Simulation summary

## aqueous [Ba(H3SiO4)(H2O)7]⁺, dodecahedral, singlet, ligand bound by 1 OH, protonated at O ×2 and coordinated O; ligand, in any protonation state: silicate
ωB97M-V/SMD//B3LYP-D4 with no outer waters results
Wiberg bond order from Ba to the ligand's OH: 0.03
Wiberg bond order between Ba and coordinated water: 0.04